Calculated properties

diamond cubic Si (space group Fd-3m), Ag on Si's site, charge 0, spin 1/2, about Cs symmetry, nucleus: Si with 4 Si at 2.34 to 2.36 Å, 6.73 Å from the atom with the most spin, mean of 3 alike by HSE (remark: not the lowest state that a search found; not HSE06's ground state; may be spin-contaminated; sensitive to the k-mesh; rough, as it's sensitive to the k-mesh; the isotropic part lacks core polarization) => ²⁹Si isotropic hyperfine coupling constant 18.6 MHz, anisotropic ²⁹Si hyperfine constant b (A∥ = a + 2b) 3.97 MHz